1. BaSm2PtO5 [P4/mbm]: HSE06 (remark: 4f levels left out) calculated band gap Eg 3.89 eV
2. SrMnF6 [R-3m]: r²SCAN volumetric mass density 4.31 g/cm³, energy above the lowest-energy combination of other phases -143 meV/atom, cohesive energy Ec 4.62 eV atom⁻¹; vs experiment: density 4.43 g/cm³ (BaGeF6 type, powder, X-ray density)
3. CaAu2 intermetallic [Imma, No. 74], (121) face: PBE work function 3.63 eV
4. strontium iridium boride SrIr3B2 [P6/mmm, No. 191]: PBEsol, at 300 K with vibrations atomic volume at 300 K with phonon contributions (PBEsol) 13.61 A^3/atom
5. BaSrNi2O6 [P-6m2]: r²SCAN+U cell volume per atom 12.6 A^3/atom
6. CdF2I2K2 [I4/mmm, No. 139]: rev-vdW-DF2 heat of formation -1.88 eV atom⁻¹
7. sodium samarium telluride NaSmTe2 [R-3m, No. 166]: HSE06 (remark: 4f levels left out) calculated minimum vertical gap between the valence and conduction bands 2.82 eV
8. ScPo [P63/mmc]: r²SCAN+rVV10 calculated band gap Eg 0.00 eV
9. Pb2MgWO6 [Fm-3m]: HSE06 calculated band gap Eg 3.49 eV
10. Sb3O4Cl [P4/mmm]: r²SCAN heat of formation -1.20 eV atom⁻¹
11. lead hafnium fluoride PbHfF8 [P4/mmm, No. 123]: HSE06 calculated minimum vertical gap between the valence and conduction bands 4.33 eV
12. GdLu2Cd3 intermetallic [Cmcm, No. 63]: r²SCAN largest atom-resolved magnetic moment 7.38 μ_B, μ0M 0.63 T, absolute DOS spin polarization at EF 25 %, FM stabilisation energy against the most favourable competing order 17 meV per magnetic atom
13. TiCuSn intermetallic [P6_3mc, No. 186], (0001) face: learned potential, on a structure that it relaxed and DFT didn't hydrogen adsorption energy predicted by a machine-learning interatomic potential on a structure optimised by the potential rather than by DFT -0.40 eV, CH3 adsorption energy E_ads by machine-learned force field (MLFF-optimised geometry, not re-optimised with DFT) 0.09 eV, MLIP adsorption energy of H relative to that of CH3 (MLIP-relaxed structure, no DFT relaxation) -0.50 eV
14. pyrite-type As2Pd: r²SCAN volumetric mass density 7.77 g/cm³, energy above the lowest-energy combination of other phases -101 meV/atom, cohesive energy Ec 3.63 eV atom⁻¹, density of states at the Fermi energy 0.15 per eV per atom; vs experiment: density 7.9 g/cm³
15. (211)-oriented antiperovskite CLa3Sn surface: r²SCAN+rVV10 (remark: perhaps lowered by a distortion) specific surface energy 1.08 J/m2
16. thallium hafnium zirconium sulfide TlHf2ZrS6 [P-62m, No. 189]: r²SCAN volumetric mass density 5.55 g/cm³, energy above the lowest-energy combination of other phases 20 meV/atom, cohesive energy Ec 5.44 eV atom⁻¹, density of states at the Fermi energy 0.33 per eV per atom
17. lithium tantalum telluride Li3TaTe4 [P-43m, No. 215]: r²SCAN+rVV10 heat of formation -0.74 eV atom⁻¹
18. RbMgH3 [Pm-3m]: r²SCAN ε_inf 3.44, lowest optical phonon frequency at Γ 180 1/cm, highest Γ-point phonon frequency including LO–TO splitting 1155 1/cm
19. SnSe:Na (10% SnS, [Na] = 10^19.6 cm⁻³, growth temperature 650 °C, anion share 1): r²SCAN common logarithm of the number of holes per cubic centimeter 20.34, log₁₀(compensating charge density/cm⁻³) 15.4, chemical-potential supersaturation -0.288 eV
20. AsDyS2Th [Pnma, No. 62], without spin polarization: r²SCAN (remark: 4f levels left out) calculated minimum vertical gap between the valence and conduction bands 0.25 eV
21. Ce4H7N7 [Cm, No. 8]: r²SCAN+rVV10 heat of formation -0.97 eV atom⁻¹
22. lithium zirconium telluride LiZr2Te3 [P6_3/mmc, No. 194]: r²SCAN+rVV10 energy above the lowest-energy combination of other phases 10 meV/atom, density of states at the Fermi energy 0.54 per eV per atom
23. beryllium scandium aluminum oxide BeScAlO4 [Pnma, No. 62]: r²SCAN stabilisation energy of the self-trapped hole relative to the delocalised hole 0.63 eV, separation between the STH level and the top of the valence band 2.29 eV
24. Na2ZrCl6 [R-3]: r²SCAN+rVV10 heat of formation -2.18 eV atom⁻¹; vs experiment: Na2ZrCl6 (P-3m1): formation enthalpy -2.113 eV/atom (298 K)